Cu2NiO3 (copper nickel oxide) (space group P-1) by r²SCAN+U+rVV10 → atomic volume 9.7 Å³/atom
ZrSn2O6 (zirconium tin oxide) (space group P-31m) by HSE → computed band gap 5.02 eV
Zr-Fe compound ZrFe (space group Cmcm), double counting: fixed, bands: r2scan, kelvin: 600 by r²SCAN+DMFT at 600 K with a fixed double counting → minimum of the magnetic-ion character at the VBM and at the CBM (DMFT, 0 if gapless or if the gap is set by a wide band) 0.00 %
H1 Li3 O5 W1(010) slab (space group P-1) by r²SCAN → surface formation energy 0.43 J/m^2
Al2SeF4 (space group P21) by r²SCAN+rVV10 → computed band gap 3.56 eV
Au5VO4 (gold vanadium oxide) (space group C2/c) by r²SCAN+U → ρ_calc 11.19 g/cm³, signed distance to the hull of all other phases (positive above) 58 meV atom⁻¹, total DOS at the Fermi energy 0.17 per eV per atom
Mn-Cu compound MnCu2 (space group Pmma) by r²SCAN → atomic volume 12.4 Å³/atom
YNbPd2Se5 (yttrium niobium palladium selenide) (space group P1) by r²SCAN+rVV10 → ρ_calc 6.31 g/cm³, signed distance to the hull of all other phases (positive above) 113 meV atom⁻¹, energy of cohesion 4.71 eV per atom, total DOS at the Fermi energy 0.42 per eV per atom